Simulation summary

diamond cubic silicon [No. 227], C interstitial defect next to Zn at a substitutional site, net spin 0 μB at charge 0 and 1 μB at charge -1, in a metastable form at charge -1 by HISS (remark: it has rearranged away from the named sites; the same atoms are lower as another defect; one charge would lose its carrier to a band; from an extrapolated curve; such barriers missed their lab check, and real ones can be far lower) -> Marcus-theory energy barrier to electron capture, initial charge 0 0.05 eV
rutile tin dioxide, Mn incorporated on the Sn sublattice, charge 0, spin 3/2, about D2h symmetry, nucleus: Mn with 6 O at 1.94 to 1.96 Å, part of the defect and with the most spin by HSE06 -> integrated spin magnetization in the atom's Voronoi volume 3.064 electrons, PAW-sphere s spin population of the atom 0.018 electrons, PAW-sphere p spin population of the atom 0.030 electrons, atomic d spin population ρd (PAW sphere) 3.017 electrons
a-InGaZnO (In:Ga:Zn = 3:2:1), H atom (of a hydroxyl; nearest O at 0.983 and 1.74 Å; its O has Zn at 1.93 Å (which has 4 O), Zn at 1.94 Å (4 O)) at interstitial H (charge +1; as a hydroxyl; nearest metals Zn at 2.4 Å, Ga at 2.5 Å, Zn at 2.5 Å, In at 2.9 Å and In at 3.1 Å) by LAK on r2SCAN geometries (remark: such values missed their lab check, which had only other elements; a learned potential made the glass) -> ²H quadrupole coupling constant C_Q 0.229 MHz, η (EFG) 0.09
an O vacancy near the interface of amorphous Al2O3 on amorphous SiO2, 3.2 Å into the amorphous Al2O3 from interface 2, at a site bonded to 3 Al, Fermi level at the VBM of amorphous Al2O3, against O2 molecules by HSE06 (remark: one site in one model; not converged with the cell's size; an unsure charge correction; a lower structure may be missing; not checked against measurements) -> E^f (q = +2) -1.10 eV
F-terminated α-quartz SiO2(0001) (9.7 F/nm²), etch step (*O)SiF3 + H2O(g) → *OH + SiF3(OH)(g) (H2O breaking the last Si-O back bond; once the site has reacted with 1 HF), 1.44 nm² cell by rev-vdW-DF2//r2SCAN+rVV10 (remark: r2SCAN+rVV10 missed its lab check on barriers) -> E_act (adsorbed reactants → TS) 1.05 eV, transition-state energy relative to the separated reactants 0.77 eV, reverse barrier height measured from the adsorbed product state 1.11 eV
gas-phase dissociative ionization e⁻ + ScCl2(NHtBu) → ScCl(NHtBu) + Cl⁺ + 2 e⁻ by B2GP-PLYP-D3(BJ)//ωB97X-D3(BJ) (remark: not checked against measurements) -> thermodynamic threshold energy at 0 K 18.32 eV
a-InGaO (In:Ga = 1:2), O atom (bonded to 1 In and 2 Ga; 3.63 Å from the defect) at interstitial H (charge +1; as a hydroxyl; nearest metals Ga at 2.3 Å, Ga at 2.4 Å, In at 2.5 Å, Ga at 3.0 Å and In at 3.0 Å) by r2SCAN (remark: such values missed their lab check; a learned potential made the glass) -> ¹⁷O quadrupole coupling C_Q (eQV_zz/h) 4.68 MHz, η (EFG) 0.53
clean CoSi2(111) surface with Si–Co–Si trilayer termination, surface Si atom (bonded to 3 Co and 2 Si, and to Cl and W of the adsorbate; level with the adsorbate-free surface's top heavy atom; one of 2 alike) beside intact adsorbed WCl5, coverage 0.91 per nm² by PBEsol ΔSCF on r2SCAN+rVV10 geometries (remark: its lab check passed, but had no case like this; may be in another magnetic state; at best metastable, as a reacted form is lower) -> Si 2p3/2 core-level binding energy relative to EF (calibrated against one experimental peak) 99.62 eV, Si 2p3/2 relative binding energy (substrate line set to zero) 0.04 eV
β-Si3N4(0001) (6.0 OH/nm², 6.0 NH/nm²) after uptake of 0.7 HF/nm², 1.50 nm² cell by RPBE//r2SCAN+rVV10 (remark: the starting surface has a lower form) -> change in vacuum level on surface modification, aligned to the potential in the slab interior -0.63 eV
bixbyite In2O3 [Ia-3], Ir on In's site, on the In site with 6 O neighbours at a mean 2.18 Å, net spin 3 μB at charge +3 and 2 μB at charge +2 by r2SCAN (remark: one charge would lose its carrier to a band) -> ΔQ in the one-dimensional configuration coordinate diagram (+3/+2) 1.52 amu^½ Å, largest atomic displacement between the +3 and +2 charge states 0.10 Å
elementary step AlH3* + NiCl2* → AlH3Cl* + NiCl* on Al-terminated NiAl(100) by harmonic transition-state theory on RPBE//rev-vdW-DF2 -> log10 of the forward rate constant in s⁻¹ at 200 °C, per site at unit coverages 8.3, log10 of the forward rate constant in s⁻¹ at 300 °C, per site at unit coverages 9.2, log10 of the forward rate constant in s⁻¹ at 400 °C, per site at unit coverages 9.8, log₁₀(k_−1/s⁻¹), reverse step, per site with θ = 1 for each reacting adsorbate, T = 300 °C 6.6
three-step thermal ALD of IrAl with IrF6, Al(CH3)2Cl and H2 pulses, in that order, on IrAl(110) with mixed Al–Ir termination, doses: 10 Pa for 2 s then 100 Pa for 10 s then 100 Pa for 10 s, with 5 s purges by a mean-field microkinetic model on rev-vdW-DF2 (worse than guessing on published processes) (remark: this model missed its lab check; saturation is unsure, as dense layers rebuild the surface; by-products leave only because the model's crowding weakens their binding; self-limited growth, off the film's composition, with solid AlF3 favoured; the amount may depend on the film's assumed reach; the cycles swing, perhaps falsely, and their mean is taken) -> net Al gain per ALD cycle at a substrate temperature of 300 °C 0.27 atoms/nm²
the aqueous cleavage of the Si-N bond of Si(NH2)3-NH2 (a cluster model of silicon nitride) by OH⁻, 4 further explicit waters, etchant at 1 mol/L, associative path by ωB97M-V/SMD//B3LYP-D4 (remark: this method missed its lab check; ωB97M-V's Si-N barriers are far below those from measured etch rates) -> ΔG‡ at 25 °C (maximum rise in G from the reactants or any prior minimum) 60.9 kJ/mol, base-10 logarithm of the per-bond Eyring rate in s⁻¹ at 25 °C and an etchant concentration of 1 mol L⁻¹ 2.1, dilute-limit log k at 25 °C (k = second-order Eyring rate constant per bond in M⁻¹ s⁻¹) 2.1
a single Ag adatom on bare RuO2(110), unreacted with the surface by RPBE (remark: the same calculation in r2SCAN+rVV10 missed its lab check; the slab's magnetism may be an artefact) -> binding energy relative to the free atom (positive = bound) 1.00 eV
reaction Si2Cl6* → 2 SiCl3* on Si-terminated IrSi(011) (axes b < a < c) precovered with 3.8 PF3 per nm², 1.57 nm² cell by r2SCAN+rVV10//rev-vdW-DF2 (remark: the same calculation in rev-vdW-DF2 missed its lab check on clean surfaces' barriers; only an estimate, as no saddle converged) -> Ea from the adsorbed reactant 2.30 eV, transition-state energy relative to the gas-phase reactant 1.68 eV
iridium oxide [No. 136], B interstitial defect, most stable site, B next to 4 O, B taken from α-rhombohedral B by PBEsol on rescaled r2SCAN geometries (remark: not checked against measurements) -> solution energy E_sol excluding zero-point energy 0.03 eV
HfO2 on Si(001), Si atom (bonded to 1 P at 2.20 Å and 3 Si at 2.37 to 2.42 Å; bonded to the added P; 1.6 Å into the Si from the interface) at a Si dangling bond (backed by two Si and one O) with P in place of the Si (charge -2; 0.4 Å into the Si from the interface) in a stack by HSE06 ΔSCF (remark: atoms' shifts narrowly missed their lab check; one small model of the interface; includes a wider rearrangement of the stack; the frozen core made Si's shifts 12% too large in test molecules) -> Si 2p BE shift (zero at the mean line inside defect-free Si) -0.30 eV
CH2CHCH* dissociation to CHCHCH* + H* at the (100) surface of rhodium by RPBE//rev-vdW-DF2 (remark: not checked against measurements) -> reaction energy for separately adsorbed reactants and products -0.19 eV
InNi2Lu2 [No. 65], with the a axis shorter than b by HSE06 (remark: not checked against measurements) -> ballistic conductance per unit area across the (001) plane 0.549 ×10¹⁵ S/m², ballistic conductance per unit area across the (100) plane 0.626 ×10¹⁵ S/m², ballistic conductance per unit area across the (010) plane 0.312 ×10¹⁵ S/m², ballistic conductance per unit area across the (110) plane 0.619 ×10¹⁵ S/m², ballistic conductance per unit area across the (101) plane 0.683 ×10¹⁵ S/m², ballistic conductance per unit area across the (011) plane 0.558 ×10¹⁵ S/m²
the reaction MoO2Cl2* → MoOCl2* + O* on Mo(321) precovered with 5.4 Si per nm², 1.11 nm² cell by rev-vdW-DF2 (remark: this method missed its lab check on clean surfaces' barriers; it may split as it lands) -> Ea from the adsorbed reactant 0.33 eV
zinc-blende BP [F-43m], Cr on B's site by DD-RSH-CAM (remark: unreliable, as a larger cell changes the relaxation energy greatly; this method missed its lab check on levels) -> reorganization energy for electron capture by the q = +1 defect 0.28 eV
a-InGaZnO (In:Ga:Zn = 10:1:1), O atom (bonded to 4 In; 2.46 Å from the defect) at an O vacancy (charge +2; the missing O was bonded to 3 In; nearest metals In at 1.8 Å, In at 2.4 Å, In at 2.5 Å, In at 3.2 Å and In at 3.3 Å) by r2SCAN (remark: not checked against measurements; a learned potential made the glass; without the cell's charged background, about 0.2 eV higher per unit of positive charge; with the core hole its sign may differ) -> initial-state contribution to the O 1s binding energy shift from the average over O atoms in the defect-free film 0.01 eV, initial-state oxygen 1s core-electron binding energy minus that of the same atom without the defect 0.35 eV
CH2CHCHC adsorbed on Al-terminated Ni2Al3(10-11) by rev-vdW-DF2 -> minimum adsorbate–surface C–Al distance 2.01 Å, maximum C–C bond distance in the adsorbate 1.50 Å, longest C–H bond in the adsorbed species 1.11 Å
Ni substituting for Rh at the Σ5 (310)[001] symmetric tilt grain boundary in CsCl-type RhAl, one solute atom per 0.84 nm² by r2SCAN (remark: not checked against measurements) -> effect of solute on work of separation, per solute atom, Rice-Wang (positive = cohesion-enhancing, negative = embrittling), ground-state solute site on either fracture surface 0.14 eV, change in the Griffith work of interfacial separation due to the solute (most stable site on either fracture surface) 0.03 J m-2, E(solute at its most stable site on either fracture surface) − E(solute substituted in bulk RhAl) -0.48 eV
hydroxylated (0001) surface of wurtzite ZnO with 5.6 bridging OH groups per nm², O atom (in HO2; bonded to H and O, and to Zn of the surface; donating an H bond to O) of the adsorbed product of the step OH* + H2O2 → OOH* + H2O, coverage 0.92 per nm² by HSE06 ΔSCF on r2SCAN+rVV10 geometries (remark: the slab has an unscreened polarization field; the slab's own field lowers the top's lines by roughly 0.2 eV against the substrate's; the product may have lower forms; less sure, as electrons probably drifted into a level that the hole pulls down) -> O 1s binding energy (referenced to the vacuum level of the adsorbate-free surface, calibrated to one measured line) 535.71 eV, O 1s relative binding energy (substrate line set to zero) 2.60 eV
wurtzite AlN(0001) film sandwiched between two Al(111) electrodes under short-circuit boundary conditions, 8 cation planes thick, fcc Al strained to fit the film, abrupt single-domain model, polarized from bottom to top, with one N vacancy in the layer of cation plane 7 from the bottom, one per 58 Å², neutral cell, planes counted from the interface that the polarization points away from by r2SCAN+rVV10 (remark: not checked against measurements; an electrode reconstructed) -> cation–anion polar displacement along the film normal in cation plane 1 0.57 Å, cation–anion polar displacement along the film normal in cation plane 2 0.57 Å, cation–anion polar displacement along the film normal in cation plane 3 0.58 Å, cation–anion polar displacement along the film normal in cation plane 4 0.58 Å, cation–anion polar displacement along the film normal in cation plane 5 0.57 Å, cation–anion polar displacement along the film normal in cation plane 6 0.58 Å
rhombohedral barium titanate, Ru incorporated on the Ti sublattice by HSE06 -> lowest stable charge state -2 e
the reaction Al(CH3)2Cl* → Al(CH3)Cl* + CH3* on Al/Sc-terminated Al3Sc(111) precovered with 7.7 Br per nm², 1.16 nm² cell by harmonic transition-state theory on RPBE//rev-vdW-DF2 (remark: may be too fast, as any rise to the separated fragments isn't counted) -> base-10 logarithm of the reaction probability per incident gas molecule at 300 °C, if not blocked by the layer -34.5
5-coordinate surface site on α-AlF3(01-12), ligand transfer F* + SiCl4 → Cl* + SiFCl3, which hands Cl to a top Al atom (originally bonded to 5 F; already with 2 Cl in place of as many F), 1.92 nm² cell by r2SCAN+rVV10 (remark: other bonds change too) -> chlorine-aluminum distance in the transition-state geometry, for the bond that forms 2.30 Å, silicon-fluorine distance in the transition-state geometry, for the bond that forms 1.71 Å, r(Si-Cl) at the TS, bond broken 2.82 Å, lower bound on the magnitude of the transition-state imaginary frequency 140 cm⁻¹
Co on Zr's site in free-standing monolayer 1T-ZrSe2 by HSE06 (remark: such sites, shapes and spins missed their lab check) -> N_↑ − N_↓ (q = 0) 3 Bohr magnetons, shortest Co–Se bond length, charge state 0 2.49 Å, q_Bader(Co), charge state 0 0.87 e, N_↑ − N_↓ (q = -1) 2 Bohr magnetons, shortest Co–Se bond length, charge state -1 2.51 Å, q_Bader(Co), charge state -1 0.88 e
ZrO2 in the antipolar Pbca structure with a cation-site Ce doping level of 12.5%, clamped to the polar phase's (001) plane at -2% biaxial strain, in its own lowest orientation, one quasi-random Zr28Ce4O64 cell by r2SCAN+rVV10 -> effective coordination number of Ce 6.8, average length of bonds to Ce 2.268 Å, effective coordination number of Zr 6.8, average length of bonds to Zr 2.153 Å, effective coordination number of O 3.4, average length of bonds to O 2.162 Å
palladium silicide(10-10) surface [No. 189], Fe2P-type structure, 16.8 Å slab, relaxed in the 1×1 cell, cut between atomic planes 1.49 Å apart, with Pd and Si outermost on one side and Pd on the other, on the side cut with Pd outermost, for the Si atom 0.15 Å below the outermost atom by r2SCAN (remark: may depend on the slab's thickness; the slab may have begun to change phase, so it may depend on the thickness) -> z − z_bulk (z along the outward surface normal) -0.08 Å, lateral displacement relative to the bulk-terminated position 0.19 Å, partial charge from Bader analysis 0.82 e, nearest Si–Pd separation 2.4 Å